Formula  Symmetry  Case  Method  Result
Cr2PdTe6  P-31m  -  rev-vdW-DF2  heat of formation -0.19 eV/atom
VIr intermetallic  P4/mmm, No. 123  on the lattice of VCu  DFT-HSE06  B0 444 GPa
C1 N3 Nb2 Ta2  Cm, No. 8  -3% uniaxial strain along [100]  DFT-PBEsol  DOS within ~0.2 eV of EF 0.309 states/eV per atom; strain energy 17.04 meV per atom; applied uniaxial stress (σ > 0 for tension) -17.14 GPa
La4FeAg2 intermetallic  C2/m, No. 12  at 6 GPa  r²SCAN+SOC  average volume per atom 24.1 Å3/atom